Formula  Space group  Method  Elastic constant C44 [GPa]  Poisson's ratio (Hill average)  Longitudinal speed of sound in a polycrystal [km/s]  Transverse speed of sound in a polycrystal [km/s]  Elastic Debye temperature [K]
Ti3Mo2Co  P4/mmm  EAM (force field)  91.20  0.308  5.957  3.135  415.6